First-principles data

We ran PBEsol on migration of zinc in the plane of the coincidence interface between Cu(111) and the N-terminated (111) face of TiN (matched at 4:3 surface cells, rotated by 30°, TiN strained by -2.4% and -2.4%) (remark: the same calculation in r2SCAN missed its lab check; an idealized interface) and found that its ΔE_sub of Zn relative to the most stable Zn state there is 0.00 eV and its E(Zn_Cu + V_Cu pair) − E(most stable Zn state there) is 0.34 eV. We ran RPBE on zinc interfacial diffusion at the coincidence-lattice interface of Rh(111) against Al-terminated Al₂O₃(0001) in its α phase (matched at 3:1 surface cells, rotated by 30°, Al2O3 strained by -2.2% and -2.2%) (remark: the same calculation in r2SCAN missed its lab check; an idealized interface; the cell's two interfaces act on each other across the thin layer) and found that its ΔE_sub of Zn relative to the most stable Zn state there is 0.00 eV and its E(Zn_Rh + V_Rh pair) − E(most stable Zn state there) is 0.33 eV.